DFT results

Task: estimate the rev-vdW-DF2 result for (CH₃)₃CN adsorbed on Mo(111) (1.2 nm² cell).
Answer: work function (3.3 per nm²) 2.88 eV, mean Bader charge per adsorbate (3.3 per nm²) -0.95 e, work function (4.2 per nm²) 2.96 eV and mean Bader charge per adsorbate (4.2 per nm²) -0.89 e

Q: What does DFT-r2SCAN give for V_OH defect (one H inside an O vacancy) in a-In-Ga-Zn-O with In:Ga:Zn = 2:1:2 (charge -1, with H bonded to Ga at 1.56 Å, Ga at 1.86 Å, and 2.24 Å from the nearest O) (remark: a learned potential made the glass; this method's wavenumbers just missed their lab check)?
A: The highest harmonic wavenumber of H is 1976 cm-1 and the Bader charge of H is -0.44 e.

Task: estimate the ωB97X-D3(BJ) result for gaseous InMe(NEtMe) (name: (ethylmethylamido)(methyl)indium).
Answer: In-C distance (center to ligand) 2.189 Å, In-N distance 2.048 Å and C-In-N angle 112 degrees

Task: estimate the DFT-r2SCAN result for an O atom (bonded to 1 In, 1 Ga and 1 Zn; 3.14 Å from the defect) at an O vacancy (charge 0; the missing O was bonded to 1 In, 1 Ga and 1 Zn; nearest metals Ga at 1.6 Å, In at 2.4 Å, Zn at 2.5 Å, Zn at 2.8 Å and In at 3.0 Å) in a-InGaZnO₄ (cooling rate 270 K/ps) (remark: not checked against measurements; a learned potential made the glass; it may ionize in a larger cell; with the core hole its sign may differ).
Answer: initial-state O 1s binding-energy shift (relative to its element's mean in the defect-free film) -0.58 eV and initial-state O 1s binding-energy shift (relative to the same atom without the defect) -0.12 eV

Q: What does transition-state theory on r2SCAN+rVV10 give for the reaction Si-C + H2 → Si-H + H-C of one molecule with one Si-C bond in hydrogenated amorphous silicon carbide (SiC:H) with 42% H (modelled as Si40C44H60) (at one 1.94 Å bond picked for a low transition state, with the attacked Si bonded to 3 C and 1 Si, and the leaving C to 1 H and 3 Si at angles of 105°, 111° and 112° to the bond) (remark: not checked against measurements; the glass is a bond-switching model; other bonds change too; may be several orders of magnitude too high; no tunnelling or back reaction)?
A: The log10 of the rate constant in s⁻¹ (once the molecule is beside the bond, 25 °C) is -8.1 and the log10 of the rate per bond in s⁻¹ (in equilibrium with the gas at 1 bar, 25 °C) is -28.1.

Task: estimate the B2GP-PLYP-D3(BJ)//ωB97X-D3(BJ) result for gaseous Al(allyl)3 (name: tris(allyl)aluminium) (remark: not checked against measurements).
Answer: vertical ionization energy 8.08 eV, adiabatic ionization energy (the cation is rearranged) 7.65 eV, adiabatic electron affinity (the anion is rearranged) 0.25 eV and anion vertical detachment energy (the anion is rearranged) 1.26 eV

Q: What does DFT-PBEsol give for (Y, Sb) co-doped rutile TiO₂ with 1 Y and 1 Sb on Ti sites in 8 formula units (lowest arrangement found, stress-free, space group C2/m, the ideal rutile cell's axes a ≤ b, single domain at 0 K and fixed strain) (remark: the same calculation in r2SCAN+rVV10 missed its lab check; functionals disagree on whether it's polar; undoped rutile TiO2 comes out much too soft)?
A: The lowest principal static permittivity is 23.9, the middle principal static permittivity is 99.0 and the highest principal static permittivity is 186.

Q: What does r2SCAN+rVV10 give for a single W adatom on W(110) under 3% biaxial tensile strain (remark: not checked against measurements)?
A: The hopping diffusion barrier in the easiest direction is 1.010 eV.

Task: estimate the scalar-relativistic MP2 result for a neutral F atom interacting with a neutral Rh atom in vacuum (lowest electronic state found, relative to the separate atoms) (remark: not checked against measurements).
Answer: interaction energy (0.7 Å apart) 238.8 eV, interaction energy (0.8 Å apart) 138.8 eV, interaction energy (0.9 Å apart) 82.72 eV, interaction energy (1 Å apart) 49.24 eV, interaction energy (1.1 Å apart) 28.20 eV and interaction energy (1.2 Å apart) 14.95 eV

Task: estimate the PBEsol on HSE06 geometries result for a vacancy of P in zinc-blende GaP (F-43m) (charge -2, spin 1/2, about C2 symmetry, nucleus: P with 4 Ga at 2.35 to 2.56 Å, 2.56 Å from the atom with the most spin, mean of 2 alike) (remark: this charge is never the stable one).
Answer: net spin on the atom (in its Voronoi cell) 0.052 electrons

Q: What does DFT-PBEsol give for N1 Ti1 (Fm3̄m) (in shear on (001) along [100], other stresses relaxed)?
A: The true shear stress (at 1.4% shear strain) is 2.47 GPa, the true shear stress (at 3.5% shear strain) is 6.10 GPa, the true shear stress (at 7% shear strain) is 12.0 GPa, the true shear stress (at 10.5% shear strain) is 17.8 GPa, the true shear stress (at 14% shear strain) is 23.5 GPa and the true shear stress (at 17.5% shear strain) is 29.0 GPa.

Q: What does ωB97M-V/SMD//B3LYP-D4 with 12 explicit outer waters give for the reaction of [Zn(H₂O)₆]²⁺ with C₃H₃NS in water to give [Zn(C₃H₃NS)(H₂O)₅]²⁺ and H₂O (ligand, in any protonation state: thiazole) (remark: this method missed its lab check; the method's mean absolute error on like measurements is 1.8 log units)?
A: The log10 of the binding constant at 25 °C is 4.0 and the standard Gibbs energy of reaction at 25 °C is -22.8 kJ/mol.